{"compound": "Sn₂Ag₅Pd", "space_group": "P3m1", "system": "(112̄0) slab, film thickness 6.1 Å", "method": "DFT (PBEsol)", "D(E) averaged from about 0.2 eV below to about 0.2 eV above EF [states/eV per atom]": 0.323}
{"compound": "Si₆GeSn₅", "space_group": "Cm", "system": "neutral Ge-on-Si antisite defect (site 3 of 6), 36-atom supercell, referenced to the pure elements", "method": "DFT (PBEsol)", "formation energy E_f [eV]": -0.2}
{"compound": "CuBi₂O₄", "space_group": "P4/ncc", "system": "Pt substituting for Bi, substituted fraction x = 1/8", "method": "DFT (PBEsol)", "remark": "not the ground state", "energy of substitution [eV]": 3.5}
{"compound": "VTl₂AgCl₆", "system": "(101̄0)-oriented film, about 12 Å thick, orientation given in the ordered crystal's axes, with iodine in place of the outermost chlorine", "method": "DFT (PBEsol)", "workfunction [eV]": 5.0}